First-principles data

When Pb4Se2STe (Cmmm) is calculated with WC (remark: doubtful: it includes the strain energy of another functional's geometry), the ΔE_mix vs. Cmmm Pb4Se3Te and Cmmm Pb4S3Te is -8.325 meV per atom.